Simulation summary

monoclinic HfO2 (space group P21/c, No. 14), C-Sn pair (CO–SnHf), 4-fold Hf-coordinated O site, mean distance 2.20 Å, total magnetic moment 2 μB for q = 0 and 1 μB for q = -1, metastable configuration for q = 0 by DD-r2SCAN (remark: one charge is never the lowest (negative U); the host also self-traps holes; such values missed their lab check) → vertical optical emission energy, defect to valence band, charge -1 before capture 2.10 eV, vertical photoionisation energy for hole release from charge state 0 4.17 eV